Calculated properties

Q: What does HISS give for an As dangling bond (backed by three Ga) with added F near the interface of HfO2 on GaAs(110) (0.9 Å into the GaAs from interface 1, the upper (110) face of GaAs against HfO2) (remark: one site in one model; one charge is only metastable; a lower structure may be missing; the passivant doesn't stay bonded at the defect; the defect moves or rebonds away from this site; the same calculation in HSE06 missed its lab check)?
A: The transition level above valence band of GaAs (-1/-2) is -0.06 eV.